{"formula": "amorphous In-Zn oxide (In:Zn = 2:1)", "case": "O atom (bonded to 3 In and 1 Zn; 3.03 Å from the defect) (the lower in coupling of 2 such) at interstitial H (charge -1; as H on metal; nearest metals Zn at 1.7 Å, In at 1.8 Å, Zn at 3.0 Å, In at 3.2 Å and In at 3.3 Å)", "xc": "DFT-r2SCAN", "remark": "such values missed their lab check; a learned potential made the glass; usually not the lowest form at this charge", "¹⁷O quadrupolar coupling constant C_Q [MHz]": 2.72, "quadrupolar asymmetry parameter ηQ": 0.87}
{"formula": "perovskite SrTiO₃ supercell of 4 formula units with 2 Ti replaced by Ta and 1 Sr removed", "case": "lowest arrangement found, stress-free, space group C2, pseudocubic axes a ≤ b ≤ c", "xc": "PBEsol on r2SCAN+rVV10 geometries", "remark": "not checked against measurements; its symmetry isn't settled", "avg. Ta Born effective charge (BEC, aa component) [e]": 8.36, "⟨Z*bb⟩ of Ta [e]": 8.30, "Born effective charge along c averaged over all Ta ions [e]": 8.35, "avg. O Born effective charge (BEC, aa component) [e]": -3.25, "⟨Z*bb⟩ of O [e]": -3.23, "Born effective charge along c averaged over all O ions [e]": -3.25}
{"formula": "exposed (100) plane of delta-phase ZnCl₂", "case": "reaction Zn* + 2 Cl* + 2 NMe3(g) → Zn vacancy + ZnCl2(NMe3)2(g) at a top Zn atom (originally bonded to 4 Cl), 1.82 nm² cell", "xc": "RPBE//r2SCAN+rVV10", "remark": "not checked against measurements", "overall reaction energy per removed atom [eV]": 0.24}
{"formula": "pristine W(110)", "case": "(cyclopentadienyl)tris(dimethylamido)hafnium adsorbed on a full inhibitor layer of trimethoxy(phenyl)silane (bound by SiPh(OMe)3 → SiC9H13O3* + ½ H2; 1.3 per nm²), 1.48 nm² cell", "xc": "transition-state theory on rev-vdW-DF2//r2SCAN+rVV10", "remark": "not checked against measurements; with estimated vibrations", "Arrhenius activation energy of molecular desorption at 250 °C [eV]": 0.92, "base-10 logarithm of the rate constant for desorption of the intact molecule in s⁻¹ at 150 °C": 8.1, "base-10 logarithm of the rate constant for desorption of the intact molecule in s⁻¹ at 250 °C": 10.3, "base-10 logarithm of the rate constant for desorption of the intact molecule in s⁻¹ at 350 °C": 11.7}
{"formula": "electron-attachment-induced fragmentation of vapor-phase RhF₂ into RhF⁻ and neutral F", "xc": "r2SCAN-D4//ωB97X-D3(BJ)", "remark": "not checked against measurements; a ground state's spin is unsure; an electronic state is unsure", "thermochemical threshold Eth(0 K) [eV]": 3.19}
{"formula": "gaseous NbI4", "case": "name: niobium tetraiodide", "xc": "CCSD(T)//ωB97X-D3(BJ)", "remark": "not checked against measurements", "vertical IE [eV]": 6.92, "adiabatic IP [eV]": 7.04, "AEA [eV]": 2.95}
{"formula": "amorphous GaF3", "case": "reaction Ga* + 3 F* + 2 SiCl4(g) → Ga vacancy + GaFCl2(g) + 2 SiFCl3(g) at a top Ga atom (originally bonded to 5 F), 1.39 nm² cell", "xc": "HSE06-D3(BJ)//r2SCAN+rVV10", "remark": "r2SCAN+rVV10 missed its lab check on which materials etch; one site of one small amorphous model", "overall reaction energy per removed atom [eV]": 0.99}
{"formula": "rutile TiO2 with 1 Al for Ti and 1 interstitial Li in 8 formula units", "case": "lowest arrangement found, stress-free, space group P1, the ideal rutile cell's axes a ≤ b", "xc": "r2SCAN+rVV10", "remark": "not checked against measurements; undoped rutile TiO2 comes out much too soft; includes local shifts around the defects", "mean polar displacement Δ_Ti along a [Å]": 0.047, "mean Ti polar displacement ⟨ub⟩ [Å]": 0.001, "average polar displacement of Ti along c [Å]": 0.017}
{"formula": "4H-CSi", "case": "Be-on-Si substitution (BeSi), 4H polytype, hexagonal (h) Si site, charge -2, no free-carrier scattering, 1e20 defects/cm³, averaged over directions", "xc": "HSE06 (partly with r2SCAN force constants) + T-matrix and Boltzmann transport", "remark": "the same calculation in r2SCAN missed its lab check on dopants that give free carriers; the defect's scattering is probably a little low; the change in the bonds probably reaches beyond the atoms calculated", "phonon thermal conductivity at 300 K with mean free paths limited to 20 nm by boundary scattering [W/m-K]": 28.9, "phonon thermal conductivity at 300 K with mean free paths limited to 100 nm by boundary scattering [W/m-K]": 75.8, "phonon thermal conductivity at 300 K with mean free paths limited to 1000 nm by boundary scattering [W/m-K]": 183}
{"formula": "gas-phase HfF₄⁺ production via e⁻ + HfF₄(NH₃) → HfF₄⁺ + NH₃ + 2e⁻", "xc": "PBE0-D3(BJ)//ωB97X-D3(BJ)", "remark": "not checked against measurements", "thermochemical threshold Eth(0 K) [eV]": 14.85}
{"formula": "the gas-phase ion-pair formation e⁻ + In(OiPr) → In⁺ + OiPr⁻ + e⁻", "xc": "PBE0-D3(BJ)//ωB97X-D3(BJ)", "remark": "not checked against measurements", "thermochemical threshold Eth(0 K) [eV]": 7.52}
{"formula": "delta′-Al3Li", "sg": "Pm-3m", "case": "(110) top surface, current in that plane and perpendicular to [001], single crystal with fully diffuse surfaces", "xc": "r2SCAN + a Boltzmann size-effect model", "remark": "not checked against measurements; its bulk resistivity comes from a calculation that missed its lab check", "electrical resistivity at T = 295 K for a square cross-section interconnect line with 5 nm width [uOhm cm]": 17.8, "electrical resistivity at T = 295 K for a square cross-section interconnect line with 10 nm width [uOhm cm]": 11.5, "electrical resistivity at T = 295 K for a square cross-section interconnect line with 20 nm width [uOhm cm]": 8.14}